Simulation summary

Within r2SCAN+rVV10, Sr₃BiN [P6₃/mmc, No. 194] is found to have a mean on site force constant (Sr) of 86 N/m, a mean on site force constant (Bi) of 46 N/m and a mean on site force constant (N) of 124 N/m.

Within r2SCAN, Sc₃MgN [Pm3̄m, No. 221] is found to have a mean on site force constant (Sc) of 119 N/m, a mean on site force constant (Mg) of 85 N/m and a mean on site force constant (N) of 132 N/m.

Within r2SCAN, TiCuSi [Pnma, No. 62] is found to have a mean on site force constant (Ti) of 156 N/m, a mean on site force constant (Cu) of 139 N/m and a mean on site force constant (Si) of 196 N/m.

Sm₄Ge₃S₁₂ [R3c, No. 161] was studied in r2SCAN, where its mean on site force constant (Sm) equals 112 N/m, its mean on site force constant (Ge) equals 265 N/m and its mean on site force constant (S) equals 132 N/m.

cadmium metaphosphate (CdP₂O₆) [C2/c, No. 15] was studied in r2SCAN, where its mean on site force constant (Cd) equals 150 N/m, its mean on site force constant (P) equals 1027 N/m and its mean on site force constant (O) equals 386 N/m.

lithium carbide (Li₂C₂) [Immm, No. 71] was studied in r2SCAN, where its mean on site force constant (Li) equals 57 N/m and its mean on site force constant (C) equals 491 N/m.

Ca₃YTi₄O₁₂ [Pm, No. 6] was studied in r2SCAN+U, where its mean on site force constant (Ca) equals 116 N/m, its mean on site force constant (Y) equals 180 N/m, its mean on site force constant (Ti) equals 288 N/m and its mean on site force constant (O) equals 163 N/m.

Within r2SCAN, cobalt diphosphide (CoP₂) [P2₁/c, No. 14] is found to have a mean on site force constant (Co) of 314 N/m and a mean on site force constant (P) of 238 N/m.

Within r2SCAN, neodymium(III) formate (Nd(HCO₂)₃) [R3m, No. 160] is found to have a mean on site force constant (Nd) of 209 N/m, a mean on site force constant (H) of 224 N/m, a mean on site force constant (C) of 933 N/m and a mean on site force constant (O) of 422 N/m.

Within r2SCAN+rVV10, CaLa₂Se₄ [P2/m, No. 10] is found to have a mean on site force constant (Ca) of 65 N/m, a mean on site force constant (La) of 122 N/m and a mean on site force constant (Se) of 77 N/m.

Within r2SCAN+rVV10, Ba₂LaAlTe₅ [Cmc2₁, No. 36] is found to have a mean on site force constant (Ba) of 57 N/m, a mean on site force constant (La) of 101 N/m, a mean on site force constant (Al) of 114 N/m and a mean on site force constant (Te) of 75 N/m.

PtRu₂O₆ [P3̄m1, No. 164] was studied in r2SCAN, where its mean on site force constant (Pt) equals 598 N/m, its mean on site force constant (Ru) equals 547 N/m and its mean on site force constant (O) equals 255 N/m.